First-principles data

junction between Ge0.90625Si0.09375 and MgSe0.5S0.5, coherently strained to (110)-oriented GaAs; HSE06 + SOC (remark: this method failed a lab check: barrier for electrons); electron barrier from the first layer into the second: 0.403 eV
face-centered cubic lead(100)/cubic rubidium chloride (100) interface; r2SCAN+rVV10 with HSE06 band edges (remark: this method failed a lab check: a barrier's change between two metals on one substrate); electron barrier: 2.57 eV; hole barrier: 3.73 eV